Calculated properties

* BaIr4Si4 in I4/m, Sb replacing Si (SbSi), substitution level 1/12: PBEsol energy of substitution 2.20 eV
* ScAg3As2O8 in C2/m, S replacing O (SO) (site 1 of 3), substitution level 1/16: r2SCAN+rVV10 energy of substitution 2.77 eV
* Ca2Zn4AlGe3 in P-4m2, Cd replacing Zn (CdZn) (site 3 of 3), substitution level 1/16: PBEsol energy of substitution 0.50 eV
* Pt2Si (diplatinum silicide) in P31m, Mg replacing Si (MgSi) (site 1 of 2), substitution level 1/9: HSE06 energy of substitution 1.24 eV